{"formula": "GeSi5", "sg": "P3m1", "case": "-1% uniaxial strain along [0001]", "xc": "PET-OMAD-S (machine-learned potential)", "cell volume per atom [A^3/atom]": 20}
{"formula": "Al3PAs2", "sg": "Imm2", "case": "at 3 GPa", "xc": "DFT-PBE", "lowest Γ-point phonon frequency excluding acoustic modes (imaginary reported as negative) [cm-1]": 91.47}
{"formula": "ZrGeO4", "sg": "R-3m", "case": "+2.4% shear strain between [1-100] and [0001]", "xc": "DFT (LDA)", "electron effective mass m* [m_0]": 0.85}
{"formula": "ordered Na0.75Li0.25S", "sg": "P-3m1", "xc": "HSE06@PBE", "calculated Eg (direct) [eV]": 2.426}
{"formula": "CdSnSb2", "sg": "R3m", "case": "-4.5% biaxial strain in the (0001) plane, other dimensions held", "xc": "DFT-PBEsol", "D(E) averaged from about 0.2 eV below to about 0.2 eV above EF [states/eV per atom]": 0.202, "average Fermi velocity [10⁵ m/s]": 5.590, "strain energy [meV atom⁻¹]": 51.28, "average in-plane normal stress (+ tensile, − compressive) [GPa]": -5.726}
{"formula": "Ca2AuAs", "sg": "Fm-3m", "case": "-1.5% biaxial strain in the (110) plane", "xc": "DFT-PBEsol", "density [g/cm3]": 6.525, "average nearest-neighbor distance [Å]": 3.049, "minimum first-shell distance around Au [Å]": 3.052, "longest Au bond length in the first coordination shell [Å]": 3.101, "lattice strain Δd/d0 of the (110) planes [%]": 1.049}
{"formula": "ordered AlAs0.5Sb0.5", "sg": "P3m1", "case": "-2% biaxial strain in the (0001) plane", "xc": "PET-OMat-S (machine-learned potential)", "cell volume per atom [A^3/atom]": 26}
{"formula": "PbSnSeTe", "sg": "P4/mmm", "case": "at 1 GPa", "xc": "DFT-PBEsol", "cell volume per atom [A^3/atom]": 30}